According to optPBE-vdW, Cs₆OTeS [P3m1] has a formation energy per atom of -1.16 eV per atom.
According to DFT (r2SCAN), NiRhHg₂Mg₂ [C2] has a formation energy per atom of -0.20 eV per atom.
At the rev-vdW-DF2 level, Ru₂Zr₂Ca [I4/mmm] shows a formation energy per atom of -0.20 eV per atom.
At the DFT-PBEsol level, Au₂FeSb [I4/mmm] (remark: not the ground state) shows a formation energy per atom of 0.25 eV per atom.
According to vdW-DF, MgCd2Hg2Se5 [I-4m2] has a formation energy per atom of -0.66 eV per atom.
According to TM, B2 CoFe [Pm-3m] has a formation energy per atom of -0.11 eV per atom.
At the mBEEF level, mercury selenogallate [P4̄2m] shows a formation energy per atom of -0.51 eV per atom.
At the DFT (r2SCAN) level, AlB₃AsSb₃ [Pmm2] shows a formation energy per atom of 0.20 eV per atom.